Simulation summary

| Formula | Symmetry | System | Functional | Remark | Result |
|---|---|---|---|---|---|
| (111)-stacked superlattice of MgO and CaO, both in the sodium chloride structure | - | 3 and 1 cation planes in turn, stress-free, space group R-3m, pseudocubic axes a ≤ b ≤ c | LDA | the same calculation in r2SCAN+rVV10 missed its lab check | polar soft-mode frequency ω_SM along a 359 1/cm; soft phonon frequency for polarization along b 359 1/cm; soft TO mode frequency for E ∥ c 359 1/cm; proportion of the ionic dielectric response along a arising from the soft phonon 0.11; fraction of the b-axis ionic permittivity due to the soft mode 0.11; fraction of the c-axis ionic permittivity due to the soft mode 0.11 |
| an In vacancy with added 3 H near the interface of amorphous HfO2 on amorphous In2O3 | - | 3.0 Å into the amorphous In2O3 from interface 1 | HSE06 | one site in one model | total spin magnetic moment (q = 0) 0.00 Bohr magnetons |
| V_C near the interface of SiO2 on the polar faces of 4H-SiC, model 3 | - | 6.4 Å into the 4H-SiC from interface 1, the Si face, (0001), of 4H-SiC against SiO2, at a site bonded to 4 Si, Fermi level at the VBM of 4H-SiC, against graphite | HISS | one site in one model; not checked against measurements | formation energy, charge state +2 1.35 eV; formation energy, charge state +1 3.21 eV; formation energy, charge state 0 5.18 eV; formation energy, charge state -1 8.30 eV; formation energy, charge state -2 11.60 eV |
| amorphous In-Ga-Zn oxide (In:Ga:Zn = 4:1:1) | - | O atom (of a hydroxyl; neighbours In at 2.21 Å (which has 6 O), In at 2.25 Å (6 O), In at 2.30 Å (6 O); H at 1.018 Å; 1.02 Å from the defect) at interstitial H (charge +1; as a hydroxyl; nearest metals In at 2.5 Å, In at 2.6 Å, In at 2.6 Å, In at 2.7 Å and Ga at 2.8 Å) | HSE06 on r2SCAN geometries | such values missed their lab check; a learned potential made the glass | oxygen-17 quadrupolar coupling C_Q -3.50 MHz; EFG tensor asymmetry 0.76 |
| a shorted capacitor of polar (Pca21) Hf0.5Zr0.5O2 (001) between NbN(110) electrodes | - | 8 cation planes thick, ordered alloy, rock-salt NbN strained to fit the film, abrupt single-domain model, polarization counted from cubic fluorite | PBEsol on r2SCAN+rVV10 geometries | the same calculation in HSE06 missed its lab check | electron barrier Φ_e at the interface with positive bound polarization charge 0.27 eV |
| SiC | #216 | missing silicon atom in the silicon-terminated core of the 90° Shockley partial, Burgers vector 1/6⟨112⟩, line along ⟨110⟩, glide plane (111), core structure: glide set, with the double-period reconstruction, one defect per 12.3 Å of line | HSE06 on r2SCAN geometries | not checked against measurements; a neighbour fills the vacancy at the core or in the bulk | lowest-formation-energy charge state in the dislocation core, E_F at midgap 2 e; Fermi level above the bulk VBM at which the defect at the core changes between charge states +2 and +1 1.17 eV; Fermi level above the bulk VBM at which the defect at the core changes between charge states +1 and 0 1.63 eV |
| NiF2(110) | - | reaction NiI* + F* → Ni vacancy + NiFI(g) at a top Ni atom (originally bonded to 5 F), 1.20 nm² cell | HSE06-D3(BJ)//r2SCAN+rVV10 | not checked against measurements | etch product desorption energy 4.86 eV |
| loss of one Cl atom from adsorbed MoOCl3 to the Mo(110) surface, leaving MoOCl2* and Cl*, at an aluminum precoverage of 14.3 atoms per nm² | - | 1.12 nm² cell | RPBE//rev-vdW-DF2 | it may split as it lands | reaction barrier measured from the adsorbed reactant 0.14 eV |
| α-cristobalite SiO2(101) surface with 4.9 single silanols/nm² | - | etch step (*O)3SiF + HF(g) + H2O(g) → (*O)2SiF2 + *OH + H2O(g) (HF breaking the Si-O back bond, with H2O as the proton's relay; biaxially strained by -4%), 1.50 nm² cell | HSE06-D3(BJ)//r2SCAN+rVV10 with a CCSD(T) cluster correction | not checked against measurements; a better way to the gas may need less | E_des of the gaseous product 0.33 eV |
| Ta2AlC | #194 | Ca diffusing by the vacancy mechanism, starting from Ca on Al's site and a vacancy of Al, whose lowest pair has Ca moved to Ta's site | r2SCAN | not checked against measurements; an upper bound; activation energies built on it missed their lab check | barrier to migration parallel to the (001) plane 1.01 eV; energy of the highest solute–vacancy exchange transition state above the lowest-energy solute–vacancy pair 0.74 eV |
| diamond cubic Si | - | native Si interstitial neighboring a substitutional Ge dopant (Si_i–Ge_Si), net spin 1 μB at charge +1 and 0 μB at charge 0, in a metastable form at charge +1 | r2SCAN + one-dimensional multiphonon theory with HSE06 coupling | it has rearranged away from the named sites; one charge is never the lowest (negative U); one vibration describes it poorly; from an extrapolated curve; other routes probably dominate; such values missed their lab check badly, and real capture can be far faster | direct non-radiative multiphonon capture cross-section for electrons at 300 K, defect initially in charge state +1 1.5e-16 cm² |
| Ti-doped monoclinic Hf0.75Zr0.25O2 (P21/c) with 6.25% of cation sites substituted | - | stress-free, one quasi-random Hf23Zr7Ti2O64 cell | LDA | not checked against measurements | average high-frequency dielectric constant ε_∞ 5.19 |
| GeTe | #160 | polar rhombohedral structure, in shear on (0001) along [-12-10], other stresses relaxed | r2SCAN | this method missed its lab check; the functionals may not fail in the same way | ideal-strength-to-shear-modulus ratio 0.043 |
| α-In2Se3-type monolayer of Ga2S2Se (S-Ga-S-Ga-Se from the bottom) | - | the polar form is the one with its fourfold metal below, in a form with sixfold metals and the middle anion centred (AbCaB), on the polar form's lattice | PBEsol | not checked against measurements | relative energy (polar phase set to zero) 430.36 meV per 5-atom cell |
| In vacancy near the interface of HfO2 on In-terminated InAs(001) | - | 6.7 Å into the InAs from interface 2, the lower cation-terminated (001) face of InAs against HfO2, at a site bonded to 4 As | HSE06 | one site in one model; one charge is only metastable; the defect moves or rebonds away from this site; this method missed its lab check | trap energy E_T − E_V for the +2/+1 transition, with respect to the a-HfO2 valence band 1.76 eV; CTL (+2/+1) depth below the a-HfO2 CBM 3.79 eV; Fermi level position above the InAs VBM where the stable charge state changes between +1 and 0 0.82 eV; E_c − E(+1/0), InAs -0.58 eV; trap energy E_T − E_V for the +1/0 transition, with respect to the a-HfO2 valence band 2.90 eV; CTL (+1/0) depth below the a-HfO2 CBM 2.65 eV |
| the reactant complex of the gas-phase oxidative addition Ir(C2H4)(acac) + CH3OH → IrH(C2H4)(CH3O)(acac) | - | singlet; acac: acetylacetonate | ωB97M-V//ωB97X-D3(BJ) | not checked against measurements | H(298 K) − ΣH(free reactants, 298 K) -124.5 kJ mol⁻¹ |